When solid Ru(C16H20) (C16H20 has SMILES CC(C)(c1ccc[cH-]1)C(C)(C)c1ccc[cH-]1) (molecular crystal, space group P21/c, 12 formula units per primitive cell) is calculated with r2SCAN-D4//rev-vdW-DF2 (remark: the same calculation in rev-vdW-DF2 missed its lab check on differences between like compounds), the static energy of sublimation ΔE_sub, phonons and molecular vibrations excluded is 98.4 kJ/mol, the molar enthalpy of sublimation at T = 298 K, taken as the electronic sublimation energy minus 2RT is 93.5 kJ/mol and the D4 dispersion contribution to the static sublimation energy is 64.3 kJ/mol.

We ran r2SCAN-D4//rev-vdW-DF2 on the sublimation 1/2 Zn2(C6H19N4Si)2(hmds)2(s) → ZnC12H37N5Si3(g) (C6H19N4Si has SMILES CN(C)[Si]([NH-])(N(C)C)N(C)C) (crystalline molecular solid, P21/c symmetry, primitive-cell Z = 2) (remark: the same calculation in rev-vdW-DF2 missed its lab check on differences between like compounds) and found that its static energy of sublimation ΔE_sub, phonons and molecular vibrations excluded is 155.9 kJ/mol and its molar enthalpy of sublimation at T = 298 K, taken as the electronic sublimation energy minus 2RT is 151.0 kJ/mol.

We ran r2SCAN+rVV10//rev-vdW-DF2 on solid C6H18AsCl2NSi2 (SMILES C[Si](C)(C)N([As](Cl)Cl)[Si](C)(C)C) (molecular crystal, space group P-1, 2 formula units per primitive cell) (remark: the same calculation in rev-vdW-DF2 missed its lab check on differences between like compounds) and found that its static energy of sublimation ΔE_sub, phonons and molecular vibrations excluded is 94.1 kJ/mol and its heat of sublimation at 298 K is 90.5 kJ/mol.

When solid Hf(C12H28N2Si2)2 (C12H28N2Si2 has SMILES C[Si](C)(C)[N-]C1CCCCC1[N-][Si](C)(C)C) (molecular crystal, space group P31, 3 formula units per primitive cell, hypothetical packing copied from the Zr analogue) is calculated with PBE0-D4//rev-vdW-DF2 (remark: the same calculation in rev-vdW-DF2 missed its lab check on differences between like compounds), the static energy of sublimation ΔE_sub, phonons and molecular vibrations excluded is 124.5 kJ/mol, the molar enthalpy of sublimation at T = 298 K, taken as the electronic sublimation energy minus 2RT is 119.5 kJ/mol and the D4 dispersion contribution to the static sublimation energy is 150.4 kJ/mol.

When solid In2(C10H22N2O2)(iPr)4 (C10H22N2O2 has SMILES CC(C)(C)N([O-])CCN([O-])C(C)(C)C) (hypothetical molecular crystal, P21/c, primitive cell containing 4 f.u., structure prototype: the Ga analog) is calculated with r2SCAN+rVV10//rev-vdW-DF2 (remark: the same calculation in rev-vdW-DF2 missed its lab check on differences between like compounds; the real compound may be bridged, and far less volatile), the static energy of sublimation ΔE_sub, phonons and molecular vibrations excluded is 147.1 kJ/mol and the molar enthalpy of sublimation at T = 298 K, taken as the electronic sublimation energy minus 2RT is 142.2 kJ/mol.

When solid La(C2H12B2N)3(thf) (C2H12B2N has SMILES [BH3-][N+]([BH3-])(C)C) (molecular crystal, space group Pca21, 8 formula units per primitive cell, hypothetical packing copied from the Nd analogue, an ordered model of a disordered crystal) is calculated with PBE0-D4//rev-vdW-DF2 (remark: the same calculation in rev-vdW-DF2 missed its lab check on differences between like compounds), the static energy of sublimation ΔE_sub, phonons and molecular vibrations excluded is 118.7 kJ/mol, the molar enthalpy of sublimation at T = 298 K, taken as the electronic sublimation energy minus 2RT is 113.8 kJ/mol and the D4 dispersion contribution to the static sublimation energy is 126.5 kJ/mol.

When solid V(C8H11)2 (C8H11 has SMILES CC1(C)C=C[CH-]C=C1) (crystalline molecular solid, P21/c symmetry, primitive-cell Z = 4) is calculated with r2SCAN-D4//rev-vdW-DF2 (remark: the same calculation in rev-vdW-DF2 missed its lab check on differences between like compounds), the static energy of sublimation ΔE_sub, phonons and molecular vibrations excluded is 81.8 kJ/mol, the molar enthalpy of sublimation at T = 298 K, taken as the electronic sublimation energy minus 2RT is 76.9 kJ/mol and the D4 dispersion contribution to the static sublimation energy is 60.9 kJ/mol.

We ran r2SCAN+rVV10//rev-vdW-DF2 on solid V(C11H21Si2)2 (C11H21Si2 has SMILES C[Si](C)(C)c1cc[c-]([Si](C)(C)C)c1) (crystalline molecular solid, C2/c symmetry, primitive-cell Z = 2) (remark: the same calculation in rev-vdW-DF2 missed its lab check on differences between like compounds) and found that its static energy of sublimation ΔE_sub, phonons and molecular vibrations excluded is 133.4 kJ/mol and its heat of sublimation at 298 K is 129.5 kJ/mol.

We ran PBE0-D4//rev-vdW-DF2 on solid La(C9H15O2)3(bipy) (C9H15O2 has SMILES CC(C)C(=O)C=C([O-])C(C)C) (hypothetical molecular crystal, P-1, primitive cell containing 4 f.u., structure prototype: the Er analog) (remark: the same calculation in rev-vdW-DF2 missed its lab check on differences between like compounds) and found that its static energy of sublimation ΔE_sub, phonons and molecular vibrations excluded is 173.6 kJ/mol, its molar enthalpy of sublimation at T = 298 K, taken as the electronic sublimation energy minus 2RT is 168.7 kJ/mol and its D4 dispersion contribution to the static sublimation energy is 201.6 kJ/mol.

We ran r2SCAN-D4//rev-vdW-DF2 on the sublimation 1/2 Li2(C11H25N2Si)2(s) → LiC11H25N2Si(g) (C11H25N2Si has SMILES CC(C)[N-][Si](C)(C)CN1CCCCC1) (crystalline molecular solid, C2/c symmetry, primitive-cell Z = 2) (remark: the same calculation in rev-vdW-DF2 missed its lab check on differences between like compounds) and found that its static energy of sublimation ΔE_sub, phonons and molecular vibrations excluded is 165.3 kJ/mol and its molar enthalpy of sublimation at T = 298 K, taken as the electronic sublimation energy minus 2RT is 160.3 kJ/mol.

We ran rev-vdW-DF2 on solid Sc(C5HMe4)3 (C5HMe4 has SMILES Cc1c(C)c(C)[cH-]c1C) (hypothetical molecular crystal, R-3, primitive cell containing 2 f.u., structure prototype: the Lu analog) (remark: this method missed its lab check on differences between like compounds; this functional's sublimation energies depend on the pseudopotentials) and found that its static energy of sublimation ΔE_sub, phonons and molecular vibrations excluded is 151.8 kJ/mol, its heat of sublimation at 298 K is 146.5 kJ/mol, its energy cost of breaking up the lattice into free molecules without geometry relaxation is 156.6 kJ/mol and its conformational energy change from the in-crystal to the relaxed gas-phase geometry is -4.9 kJ/mol.

We ran r2SCAN+rVV10//rev-vdW-DF2 on solid C6H14S2Te (SMILES CC(C)S[Te]SC(C)C) (crystalline molecular solid, P-1 symmetry, primitive-cell Z = 2) (remark: the same calculation in rev-vdW-DF2 missed its lab check on differences between like compounds) and found that its static energy of sublimation ΔE_sub, phonons and molecular vibrations excluded is 101.7 kJ/mol and its heat of sublimation at 298 K is 97.4 kJ/mol.